1. SnClF (#62), gap: HSE06, wavelength: 532, thickness: 500: PBE with spin-orbit coupling, by independent particles and with the shift to HSE06's gap, at 532 nm real part of the refractive index at 532 nm including spin-orbit effects (provided the direct gap exceeds the photon energy) 2.13, Δn at 532 nm (with SOC, for hν < direct E$_g$) 0.121